At the r²SCAN level, Na4OI2 in I4/mmm shows a Vzz(O) of -0.21 ×10²¹ V/m², an EFG asymmetry parameter η at the O site of 0.00, an O quadrupolar coupling magnitude of 0.133 MHz, a position of the highest-frequency peak in the oxygen NQR spectrum of 0.040 MHz, a Vzz(I) of 0.13 ×10²¹ V/m² and an EFG asymmetry parameter η at the I site of 0.00.